Calculated properties

MACE-MPA-0 (machine-learned potential) gives ScY2AlO6 in R3 a K0 of 163 GPa.